Calculated properties

PET-MAD-S 1.6 (machine-learned potential) predicts that CuInTe2 in P3m1 has a lowest zone-centre optic mode frequency (negative when imaginary) of 31.46 cm-1. SevenNet-l3i5+D3(BJ) (machine-learned potential) predicts that CdInAlO4 in R3m has a lowest zone-centre optic mode frequency (negative when imaginary) of 67.65 cm-1.